DFT results

Sb 3-atom cluster supported on TiN(111) with a complete NH layer occupying the next layer of N sites (lowest-energy isomer identified, without surface reaction) was studied in RPBE (remark: the same calculation in r2SCAN+rVV10 missed its lab check; a lower flat form between the capping groups may have been missed; the intact adatom is only metastable; another search's cluster is lower in this method; an idealized termination), where its per-atom dissociation energy of the supported cluster into isolated adatoms equals 1.59 eV and its reaction energy for cluster(N) → cluster(N−1) + isolated adatom, all adsorbed equals 2.08 eV. Within r2SCAN+rVV10, Ag_3 on hydroxylated m-HfO₂(-111) (2.3 terminal and 2.3 bridging OH groups per nm²) (lowest-energy isomer identified, without surface reaction) (remark: this method missed its lab check) is found to have a per-atom dissociation energy of the supported cluster into isolated adatoms of 0.88 eV, a reaction energy for cluster(N) → cluster(N−1) + isolated adatom, all adsorbed of 0.81 eV, an energy per atom relative to the bulk metal of 1.42 eV and an average binding energy per atom of the supported cluster, free-atom reference (positive = bound) of 1.75 eV.